| Crystal | System | Theory | Remark | Base-10 logarithm of the per-site net rate in s⁻¹ at 250 °C, assuming no competing reactions | Base-10 logarithm of the per-site net rate in s⁻¹ at 400 °C, assuming no competing reactions | Base-10 logarithm of the per-site net rate in s⁻¹ at 550 °C, assuming no competing reactions |
|---|---|---|---|---|---|---|
| a-Al₂O₃ slab with 7.2 surface OH per nm² | reaction [C2H3O2]* + MoF6 → F* + [C2H3O2]MoF5* at a full inhibitor layer of acetic acid (bound by AcOH + OH* → C2H3O2* + H2O; 5.4 per nm²), less one molecule per cell,, surface cell area 1.11 nm², p = 10 Pa | transition-state theory on HSE06-D3(BJ)//r²SCAN+rVV10 | not checked against measurements; from a constrained structure, not a true saddle; one patch of a glass that a learned potential made; the product can fall back, so it assumes a further step that takes 1 s; the reference layer relaxed to a lower form; the slab has a lower form; with estimated vibrations | -14.3 | -13.9 | -13.7 |